Computed values

Task: estimate the HSE06-D3(BJ)//r²SCAN+rVV10 result for the reaction O-ZrCl3* + H2O → O-ZrCl2(OH)* + HCl (co-reactant's ligand exchange; following O-H* + ZrCl4 → O-ZrCl3* + HCl; the grafted Zr is bonded to two O and one OH of the surface) on hydroxylated m-HfO2(-111) surface with 2.3 nm⁻² terminal and 2.3 nm⁻² bridging OH (calculated in a cell of 1.31 square nanometers) (remark: not checked against measurements).
Answer: adsorption energy before reaction (negative if bound) -1.42 eV, reaction energy (from the separated reactants to the separated products) 0.46 eV, reaction energy (from the separated reactants to the separated products, at the best site found) 0.12 eV, reaction energy (from the separated reactants to the adsorbed products, before desorption) -0.12 eV and desorption energy of the gaseous product 0.58 eV

Task: estimate the HSE06-D3(BJ)//r²SCAN+rVV10 result for the reaction O-W(NtBu)2(NMe2)* + H2O2 → O-W(NtBu)2(OOH)* + HNMe2 (co-reactant's ligand exchange; following O-H* + W(NtBu)2(NMe2)2 → O-W(NtBu)2(NMe2)* + HNMe2; the grafted W is bonded to one O of the surface) on (101) surface of α-cristobalite SiO2 with 4.9 Q³ silanols per nm² (calculated in a cell of 1.63 square nanometers).
Answer: calculated gap of the thin slab with its surface states (before the step) 5.08 eV, highest occupied level of the slab (before the step, relative to vacuum) -6.15 eV, lowest unoccupied level of the slab (before the step, relative to vacuum) -1.07 eV, calculated gap of the thin slab with its surface states (at the transition state) 4.71 eV, calculated gap of the thin slab with its surface states (after the step, with any gaseous product gone) 4.98 eV and highest occupied level of the slab (after the step, with any gaseous product gone, relative to vacuum) -6.58 eV